DFT results

According to HSE06 (partly with r2SCAN force constants) + T-matrix and Boltzmann transport, substitutional Fe on the Si site (Fe$_\text{Si}$) in 4H-carborundum (4H, Si(h) site, charge state +2, 2 unpaired electrons, free-carrier scattering neglected, defect concentration 1×10²⁰ cm⁻³, directionally averaged) (remark: the same calculation in r2SCAN missed its lab check on dopants that give free carriers; leaves out scattering by the defect's spin or reorientation; from a small supercell, whose images affect the defect strongly) has a phonon thermal conductivity at room temperature with the defect's mass mismatch but unchanged force constants of 304 W m⁻¹ K⁻¹.
At the PBEsol (partly with r2SCAN force constants) + T-matrix and Boltzmann transport level, Cr in an interstitial position (Cr$_\text{i}$) in AlN (aluminium nitride) (1 × 10^20 defects per cm^3, each with charge +3 and 3 unpaired electrons, no scattering by free carriers, mean over crystal directions) (remark: the same calculation in r2SCAN missed its lab check on dopants that give free carriers; the defect's scattering is probably a little low; leaves out scattering by the defect's spin or reorientation) shows a lattice thermal conductivity κ$_{L}$ at room temperature with the defect modeled as a massless force-constant perturbation of 144 W m⁻¹ K⁻¹.
At the r2SCAN + T-matrix and Boltzmann transport level, Cr on In's site in ZnInGaO4 (space group R3m) (ordered model, neutral, 3 unpaired electrons, 1e20 defects/cm³) (remark: this method missed its lab check; leaves out scattering by the defect's spin or reorientation; the real, disordered material conducts heat much less well) shows a κ$_{L}$ ∥ c at room temperature of 16.6 W m⁻¹ K⁻¹.
At the HSE06 (partly with r2SCAN force constants) + T-matrix and Boltzmann transport level, substitutional Zn on the Ga site (Zn$_\text{Ga}$) in corundum-type gallia (1 × 10^20 defects per cm^3, each with charge +1 and 2 unpaired electrons, no scattering by free carriers, mean over crystal directions) (remark: the same calculation in r2SCAN missed its lab check on dopants that give free carriers; the defect's scattering is probably a little low; leaves out scattering by the defect's spin or reorientation; the change in the bonds probably reaches beyond the atoms calculated) shows a lattice thermal conductivity κ$_{L}$ at room temperature including only the force-constant perturbation of the defect of 12.5 W m⁻¹ K⁻¹.